First-principles data

## InGaZnO4 in the amorphous phase, O atom (bonded to 1 In, 1 Ga and 2 Zn; 3.40 Å from the defect) at an O vacancy (charge +2; the missing O was bonded to 3 In; nearest metals In at 2.1 Å, In at 2.2 Å, In at 2.2 Å, Zn at 3.0 Å and In at 3.2 Å)
DFT (r2SCAN) results
remark: not checked against measurements; a learned potential made the glass; without the cell's charged background, about 0.2 eV higher per unit of positive charge; with the core hole its sign may differ
O 1s binding energy shift without final-state effects, relative to the O average in the defect-free film: 0.80 eV
O 1s binding energy shift without final-state effects, relative to the same atom in the absence of the defect: -0.09 eV